DFT results

With r²SCAN on r²SCAN+rVV10 geometries, we obtain for a surface Hf atom (bonded to 5 O, and to F of the adsorbate; 4.0 Å below the adsorbate-free surface's top heavy atom) beside reacted XeF2 (split into Xe (with no bond to the surface) and 2 × F (on Hf)) on amorphous HfO2 bearing 6.7 fluorine atoms per square nanometer (coverage 0.84 per nm²) (remark: one small patch, and a learned potential made the glass; the surface is metastable, as it has a lower form; other products may be lower) an initial-state Bader charge of Hf (no core hole) of 2.61 e and a final-state partial charge on Hf from Bader analysis, including the charge of the core hole of 2.77 e.